Simulation summary

Q: What does HSE06 give for a neutral Mo vacancy (site 2 of 2) in ZnMoO4 (C2/m) (cell size N_atoms = 24)?
A: The calculated largest Eg near the Fermi energy is 4.147 eV and the calculated E_LUMO − E_HOMO is 4.147 eV.
When undoped ZnMoO4 (wolframite, P2/c) is measured, the band gap is 3.22 eV.

Q: What does HSE06 give for a neutral Ag vacancy in Au2AgAl (P4/mmm) (32-atom cell, from the pure elements) (remark: doubtful: it includes the strain energy of another functional's geometry)?
A: The E_f is 0.78 eV.

Task: estimate the r2SCAN+rVV10 result for substitutional Al on the B site in Ga3BP4 (Amm2) (substitution level 1/4).
Answer: calculated largest Eg near the Fermi energy 1.359 eV and calculated E_LUMO − E_HOMO 1.359 eV

Task: estimate the r2SCAN result for the (11-20) surface of CuPt-ordered In2PAs (R3m) (6.3 Å film).
Answer: CBM depth below vacuum 4.45 eV

Task: estimate the HSE06 result for Fe5Sb2As2 (Imm2) (remark: doubtful: it includes the strain energy of another functional's geometry).
Answer: energy of mixing ΔE_mix (reference states: Fe5Sb4 and Fe5As4, both in space group Imm2) 37.88 meV atom⁻¹

Q: What does HSE06+D3(BJ) give for Mg2Al2Se3Te2 (P-3m1)?
A: The calculated largest Eg near the Fermi energy is 2.623 eV and the calculated E_LUMO − E_HOMO is 2.623 eV.

Q: What does SOGGA11 give for substitutional Fe on the Be site in β-BeO (substitution level 1/16)?
A: The substitution energy E_sub is 5.42 eV.

Q: What does HSE06 give for Sc6PtSe2 (P-62m)?
A: The calculated electronic band gap is 0.00 eV.

Q: What does r2SCAN give for the (110) facet of Ti4Ta2C5 (C2/m) (t_film = 8.8 Å)?
A: The γ_surf is 3.11 J m-2.

Task: estimate the PBEsol result for Ti2PtNi2 (P4/mbm).
Answer: heat of formation -0.66 eV atom⁻¹

Task: estimate the r2SCAN result for the (100) facet of RuB2 (Pmmn) (t_film = 14.3 Å).
Answer: electron work function 5.02 eV

Task: estimate the LDA result for Ba2LuScAu2Te6 (C2/m) (remark: doubtful: the gap is so narrow that the bands may be inverted).
Answer: CBM effective mass 0.48 m_0

Q: What does HSE12 give for the (11-20) facet of La2Au6Al (P-3m1) (t_film = 9.4 Å)?
A: The average DOS within approximately ±0.2 eV of the Fermi level is 0.325 states/eV per atom.

Task: estimate the r2SCAN result for the (100) facet of TaCo3 (I4/mmm) (t_film = 5.4 Å).
Answer: magnetic moment 1.01 μ_B/atom

Task: estimate the PBEsol result for substitutional Ge on the Bi site in Ba2LuBiO6 (R-3) (substitution level 1/4).
Answer: net spin magnetisation per cell 0.999 μ_B and highest spin magnetic moment among all atomic sites 0.102 μ_B

Task: estimate the HSE06 result for CdCuSi2P4 (I-4).
Answer: calculated electronic band gap 0.00 eV

Q: What does LDA give for YCu4Ga6 (P-6m2)?
A: The heat of formation is -0.26 eV atom⁻¹.

Q: What does HSE06 give for CaIrPtSi2 (P4/nmm) (remark: doubtful: it includes the strain energy of another functional's geometry)?
A: The heat of formation is -1.05 eV atom⁻¹.

Task: estimate the PBEsol result for the (110) facet of Ti2MoCu (P4/mmm) (t_film = 4.5 Å).
Answer: electron work function 4.34 eV

Q: What does HSE06+BSE give for a sheet of NaTaBr6 (C2/m) (1 layer)?
A: The binding energy Eb of the lowest-energy direct exciton is 2.459 eV and the energy of the first bright exciton is 1.625 eV.

Q: What does PBEsol give for Rb3K2AgSb2 (R-3m) (remark: without LO-TO splitting)?
A: The highest-frequency Γ mode without LO–TO splitting is 185 cm⁻¹.

Q: What does r2SCAN-L give for a (110) film of TaNbCrRu (about 11 Å thick, with Mn for the outermost Cr)?
A: The electron work function is 4.50 eV.

Task: estimate the optB88-vdW result for substitutional Ge on the Cu site in CaCuO2 (P4/mmm) (substitution level 1/8) (remark: doubtful: it includes the strain energy of another functional's geometry).
Answer: substitution energy E_sub -0.84 eV

Q: What does PBEsol give for a neutral interstitial C atom in CsAgCl3 (I4/mmm) (relative to the pure elements, supercell of 40 atoms)?
A: The E_f is 3.27 eV.